First-principles data

We ran r²SCAN+rVV10 on CsCuCl3 (cesium copper trichloride) (space group P6122) and found that its density is 3.80 g/cm³, its energy above competing phases is -16 meV/atom and its cohesive energy is 3.23 eV/atom.
When Ni2SrSi (space group Pmmn) is calculated with DFT-PBE, the formation energy is -0.5 eV per atom.
We ran DFT-r2SCAN on Mo3Cs3Se4 (space group P63/m) and found that its calculated band gap is 0.0 eV.
When Bi2RbIF6 (space group C2/m) is calculated with r²SCAN+rVV10, the density is 6.62 g/cm³ and the cohesive energy is 3.73 eV/atom.
We ran DFT-r2SCAN on Cu15Pt2Y2 (space group C2/m) and found that its density is 9.63 g/cm³, its energy above competing phases is 33 meV/atom, its cohesive energy is 4.36 eV/atom and its states at Fermi level is 0.34 per eV per atom.
We ran DFT-r2SCAN on Bi2O3 (bismuth oxide) (space group P-3m1) and found that its density is 10.10 g/cm³, its energy above competing phases is 103 meV/atom and its cohesive energy is 3.80 eV/atom. Experiment gives Bi2O3 (P21/c) a cohesive energy of 1735.6 kJ/mol (298 K, standard enthalpy of atomisation). Experiment gives Bi2O3 (monoclinic, P21/c) a density of 9200 kg/m³.
When VAuCu2S4 (space group P-42m) is calculated with DFT-HSE06, the calculated least direct gap is 2.00 eV.
We ran r²SCAN linear response, Monte Carlo on ReLi2O3 (space group C2/m) and found that its Néel temperature by linear response is 162 K.